Q: What does r2SCAN with semicore states give for a Ga atom (bonded to 4 O at 1.82 to 1.88 Å) in low-density amorphous InGaZnO<sub>4</sub> (4.75 g/cm³) (quenched, defect-free, sample ID 5) (remark: such values missed their lab check; a learned potential made the glass)?
A: The C_Q (e²qQ/h) of ⁷¹Ga is 16.2 MHz.